First-principles data

The (010) face of Mg2CdZn2Te5 in Imm2 (t_film = 4.4 Å) was studied in LDA, where its ionization potential equals 5.78 eV.
Within LDA, the (110) face of CsCl-type NiAl (t_film = 18.4 Å) is found to have a density of states within about 0.2 eV of the Fermi level of 0.466 states/eV per atom.
Within PBE, N(O) in NaNbO3 in R3c (1 in every 18 substituted) is found to have a net spin moment of the cell of 1 μB and a largest spin moment on one atom of 0.514 μB.
Hf(Zr)^0 in Hf3Zr2N5 in C2/m (30-atom supercell, elemental reference states) was studied in PET-OMAD-S (machine-learned potential), where its formation energy equals 0.10 eV.
Within PW91, the (010) face of Au2O3 in Fdd2 (t_film = 13.0 Å) is found to have an electron affinity of 6.32 eV.
Cs4SnGeI12 in R-3m was studied in LDA (remark: doubtful: it includes the strain energy of another functional's geometry), where its formation energy equals -1.23 eV per atom.
The (11-20) face of Mg2AsI in R3m (t_film = 4.4 Å) was studied in PET-OMAD-S (machine-learned potential), where its surface energy equals 0.30 J/m².
Within PW91, the (010) face of WMo in Cmmm (t_film = 11.2 Å) is found to have a work function of 4.64 eV.
Within SevenNet-0 (machine-learned potential), Vac(S)^0 (4-fold site) in V4GeS8 in I-4m2 (26-atom supercell, elemental reference states) is found to have a formation energy of 1.50 eV.
Within PBEsol, S(N) (next to 1 Si) in ZnSiN2 in P3m1 (ε_biaxial = +3.6%, strain plane (0001) in the ordered-cell basis, doping level 1/18) is found to have a computed widest gap near the Fermi level of 0.374 eV and a computed gap between filled and empty levels of 0.000 eV.
Within PBEsol, Na2TaNbO6 in P4/m (remark: doubtful) is found to have a hole mass (harmonic mean over directions) of 1.626 m_e.
Within PBE, the (0001) face of hcp Cd (t_film = 15.9 Å) (remark: doubtful) is found to have a density of states within about 0.2 eV of the Fermi level of 0.271 states/eV per atom.
A neutral O vacancy (3-fold site) in a sheet of MgH4ZnO4 (20-atom cell, from the pure elements) was studied in LDA (remark: doubtful: it includes the strain energy of another functional's geometry), where its formation energy equals 4.18 eV.
Within r2SCAN, an atomically thin sheet of NiGa2S4 in P-3m1 (number of layers: 1) (remark: not the ground state) is found to have an ionization potential of 4.84 eV.
TiPN3 in Amm2 was studied in PET-OMat-S (machine-learned potential), where its volume equals 13.0 Å³ per atom.
Within r2SCAN+rVV10, C(i)^0 in Ti5Se4 in I4/m (Ti-rich environment, 27 atoms per supercell) (remark: doubtful: it includes the strain energy of another functional's geometry) is found to have a formation energy of 1.46 eV.